When Pd2CoAl in P3m1 (at 2.5 GPa) is calculated with GGA-PBEsol, the volume is 13 Å³/atom.
We ran MACE-MPA-0 (machine-learned potential) on CaNd2FeO6 in R-3 and found that its volume is 13 Å³/atom.